First-principles data

At the rev-vdW-DF2 level, the reaction Ir(cyclo[CCH2CH2CHCHCH2CH2CH])(MeCp)* → Ir(MeCp)* + cyclo[CCH2CH2CHCHCH2CH2CH]* on Ir(111) precovered with 3.7 N per nm² (lateral cell area: 1.61 nm²) (remark: this method puts whole depositions too far uphill; an adsorbate's ring lies on the surface, and has nearly left its metal) shows a surface reaction energy ΔE, each adsorbate in its own cell of -0.31 eV.
According to RPBE//rev-vdW-DF2, the elementary step AlHCl2* → AlHCl* + Cl* on the Al/Cu-terminated θ-CuAl2(101) surface (remark: this method puts whole depositions too far uphill) has a surface reaction energy ΔE, each adsorbate in its own cell of -0.10 eV.
According to r2SCAN+rVV10//rev-vdW-DF2, NHN* dissociation to NH* + N* at the (100) surface of rhodium (remark: not checked against measurements) has a surface reaction energy ΔE, each adsorbate in its own cell of -1.06 eV.
According to r2SCAN+rVV10//rev-vdW-DF2, the reaction HI* → H* + I* on Ru(0001) precovered with 9.8 CO per nm² (1.02 nm² cell) (remark: not checked against measurements) has a surface reaction energy ΔE, each adsorbate in its own cell of -1.83 eV.
At the r2SCAN+rVV10//rev-vdW-DF2 level, scission of Al(C2H5)(CH3)* into Al(C2H5)* and CH3* on Al-terminated ZrAl3 (110) in the D0₂₃ (ZrAl3-type) structure (remark: this method puts whole depositions too far uphill) shows a surface reaction energy ΔE, each adsorbate in its own cell of -0.23 eV.